DFT results

According to r²SCAN, Zr on Hf's site next to a vacancy of O in monoclinic HfO2 (P21/c) (charge -2, on the O site with 4 Hf at 2.14 to 2.25 Å) (remark: the ground state's spin is unsure; the vacancy's electrons may be shared out unevenly) has a Bader charge of O (one atom 2.1 Å from the defect's centre) of -1.31 e, a Bader charge of O (mean over 2 atoms 2.3 Å from the defect's centre) of -1.37 e, a Bader charge of Hf (one atom 2.5 Å from the defect's centre, the lower in value of 2 sorts there) of 2.13 e, a Bader charge of Hf (one atom 2.5 Å from the defect's centre, the higher in value of 2 sorts there) of 2.22 e, a Bader charge of Hf (one atom 2.6 Å from the defect's centre) of 2.27 e and a Bader charge of O (one atom 2.6 Å from the defect's centre) of -1.29 e.
At the r²SCAN level, the (F$_{\mathrm{O}}$ + Y$_{\mathrm{Al}}$) complex in α-alumina (R$\bar{3}$c, #167) (charge +1, atom: O with 3 Al at 1.84 to 1.94 Å and 1 Y at 2.28 Å, 2.3 Å from the defect) shows a Bader charge of O (ground state) of -1.62 e and a change in the Bader charge of O (from the perfect crystal) of 0.05 e.
At the r²SCAN level, Pd$_{\mathrm{Ga}}$ in monoclinic gallium oxide (charge +1, on the Ga site with 6 O at 1.94 to 2.07 Å, atom: O with 2 Ga at 1.86 to 1.97 Å and 1 Pd at 1.99 Å, 2.0 Å from the defect) shows a Bader charge of O (ground state) of -1.10 e and a change in the Bader charge of O (from the perfect crystal) of 0.20 e.